First-principles data

formula, symmetry, functional, result
SeI₂O₆, C2/c, r²SCAN+rVV10, magnetization M 0.00 μB/atom
Sr₂HgIn, Fm-3m, r²SCAN+rVV10, B0 33 GPa
Sc₄B₃Bi, Cmmm, r²SCAN, average volume per atom 17.8 A^3/atom
TiNi9Si2, P4/mmm, r²SCAN, B0 231 GPa